Computed values

- monoclinic HfO2 in P21/c, In on Hf's site next to a vacancy of O, charge -2, spin 1/2, on the O site with 3 Hf at a mean 2.08 Å, about C1 symmetry, nucleus: Hf with 6 O at 2.10 to 2.24 Å, with the most spin: HSE06 (remark: hardly checked against measurements for such a metal; the orbital term is left out, and may be large; the isotropic part lacks core polarization) ¹⁷⁷Hf A-tensor eigenvalue of smallest magnitude -11.4 MHz, principal component of A(¹⁷⁷Hf) with the second-largest magnitude -29.3 MHz, ¹⁷⁷Hf principal hyperfine coupling constant (largest in magnitude) -46.2 MHz
- amorphous indium-zinc oxide (1:1 In:Zn), Zn atom (bonded to 4 O; 3.40 Å from the defect) at an O vacancy holding two H (charge +2; as one H on metal and a hydroxyl; the missing O was bonded to 4 In; nearest metals In at 1.9 Å, In at 2.2 Å, In at 2.3 Å, In at 2.3 Å and Zn at 3.5 Å): HSE06 on r²SCAN geometries (remark: such values missed their lab check; a learned potential made the glass) QCC C_Q for Zn-67 22.6 MHz
- benzotriazole adsorbed on Si(111), with one H on each top Si atom, coverage 0.87 per nm², intact: HSE06-D3//r²SCAN+rVV10 (remark: not checked against measurements) adsorption energy E_ads (negative = exothermic) -0.54 eV
- amorphous SiO2 with 4.1 OH per nm², O atom (in C3H9O3Si; bonded to C and Si; one of 2 alike) of the adsorbed product of the step O-H* + SiPh(OMe)3 → O-Si(OMe)3* + C6H6, coverage 0.69 per nm²: HSE06 ΔSCF on r²SCAN+rVV10 geometries (remark: its lab check passed, but had no case like this; one small patch, and a learned potential made the glass; the surface is metastable, as it has a lower form; the product may have lower forms) binding energy E_b of the oxygen 1s level with respect to the vacuum level of the surface without adsorbates (calibrated to one measured line) 538.17 eV, O 1s CLS relative to the substrate component 0.00 eV
- organosilicate glass (SiCOH) with two methyl groups to three Si (modelled as Si27C18O45H54), one HF molecule, at one cell's bottleneck, centred 2.19 Å from the nearest atom of the undisturbed glass, closest contact H to H 1.87 Å, at the transition state: r²SCAN+rVV10 (remark: the glass is a bond-switching model; a lower path may be missing) q_Bader(molecule) -0.03 e, molecular bond length d 0.935 Å, largest atomic displacement u_max (glass atoms only) 0.28 Å, distortion energy of the glass matrix 0.05 eV
- TiN(100) (clean surface), reaction PhSH → SPh* + H* (by S-H scission, with the H going to the surface's N; PhSH = benzenethiol), 1.16 nm² cell, gas at 10 Pa: transition-state theory on optB88-vdW//r²SCAN+rVV10 (remark: r2SCAN+rVV10 missed its lab check on sticking probabilities; the product can fall back, so it assumes a further step that takes 1 s) log10 of the net turnover frequency in s⁻¹ at 150 °C, neglecting competing reactions 1.0, log10 of the net turnover frequency in s⁻¹ at 250 °C, neglecting competing reactions -1.6, log10 of the net turnover frequency in s⁻¹ at 350 °C, neglecting competing reactions -3.6, log10 of the net turnover frequency in s⁻¹ at 450 °C, neglecting competing reactions -5.0
- free pair of neutral hydrogen and tantalum atoms, lowest electronic state found: scalar-relativistic r²SCAN HOMO eigenvalue at an interatomic distance of 0.3 Å -3.94 eV, HOMO eigenvalue at an interatomic distance of 0.35 Å -3.85 eV, HOMO eigenvalue at an interatomic distance of 0.4 Å -3.75 eV, HOMO eigenvalue at an interatomic distance of 0.45 Å -4.59 eV, HOMO eigenvalue at an interatomic distance of 0.5 Å -4.23 eV, HOMO eigenvalue at an interatomic distance of 0.6 Å -4.85 eV
- amorphous TiO2 with 4.1 OH/nm², reaction O-H* + Ru(EtCp)(NC4H4) → O-Ru(EtCp)* + pyrrole (Ru(EtCp)(NC4H4) = (ethylcyclopentadienyl)(pyrrolyl)ruthenium), 1.46 nm² cell, gas at 10 Pa: transition-state theory on optB88-vdW//r²SCAN+rVV10 (remark: r2SCAN+rVV10 missed its lab check on sticking probabilities; one patch of a glass that a learned potential made; with estimated vibrations) k_B T² d ln k/dT for the reaction from the adsorbed state at 250 °C 0.87 eV, base-10 logarithm of the unimolecular rate constant from the adsorbed state in s⁻¹ at 250 °C 4.8, log10 of the rate constant of the reverse reaction in s⁻¹ at 250 °C 7.1, log10 of the reaction probability at 250 °C 0.0
- interstitial Zn in a-SiOₓ with stoichiometry parameter x = 1.5, charge +2, Fermi level at mid-gap, mean over cells' lowest sites: r²SCAN+rVV10 on r²SCAN geometries (remark: not checked against measurements; the glass is a bond-switching model) solution energy relative to bulk Zn 3.70 eV, E_sol vs. isolated Zn atom 2.02 eV
- isolated W adatom on the clean (001) surface of tetragonal β-Mo2N-type W2N: rev-vdW-DF2 (remark: the same calculation in r2SCAN+rVV10 missed its lab check on barriers; the adatom is metastable, as it's lower once it enters or rearranges the surface; it may sink or react before it hops; the surface is metastable, as it has a lower form) lowest hopping diffusion barrier 1.354 eV
- vacuum-separated Hf0.5Zr0.5O2 (010) slab containing 6 cation planes and constructed from the non-centrosymmetric orthorhombic structure (space group Pca2_1), polar axis c, Hf and Zr in alternate planes, with 2 HF taken up on each face per 27 Å² cell: HSE06 on r²SCAN+rVV10 geometries (remark: this method missed its lab check; sensitive to the arrangement of H; the k-mesh can miss a band edge) ionisation energy I from bulk E_v (mean of top and bottom faces) 8.78 eV
- F-covered Ru(0001) at a coverage of 23.8 F atoms/nm², starting from the clean surface, reaction 1/2 F2(g) → F(surface), 0.76 nm² cell: r²SCAN+rVV10 (remark: this method missed its lab check; a rebuilt layer, which a real surface needn't reach) mean reaction energy between zero coverage and this coverage -2.72 eV, mean energy change of the reaction on going from 15.9 nm⁻² to this coverage -2.31 eV